Simulation summary

NaSi3BO8 (P-1) by hybrid DFT (HSE06) -> C33 114 GPa, C44 59.8 GPa, C66 38.2 GPa
tetragonal BiCuOSe (P4/nmm, #129) by optB88-vdW -> C33 95.0 GPa, C44 25.4 GPa, C66 39.6 GPa
hexagonal close-packed Tc by MS2 -> C33 586 GPa, C44 118 GPa, C66 131 GPa
rock-salt LiBr (Fm-3m) by DFT (LDA) -> C33 62.0 GPa, C44 22.1 GPa, C66 22.1 GPa; vs observed: C44 19.1 GPa (single crystal, 298 K)
fluorite-type SrCl2 (Fm-3m) by r2SCANh -> C33 74.0 GPa, C44 10.0 GPa, C66 10.0 GPa; vs observed: C44 9.72 GPa
gamma TiAl by DFT (r2SCAN) -> C33 170 GPa, C44 123 GPa, C66 49.2 GPa
bcc V by BEEF-vdW -> C33 264 GPa, C44 21.7 GPa, C66 21.7 GPa; vs observed: C44 43.2 GPa (cubic, single crystal, 300 K)
orthorhombic Ba2YCu4O8 (Cmmm, #65) by DFT (LDA) -> C33 210 GPa, C44 21.0 GPa, C66 61.7 GPa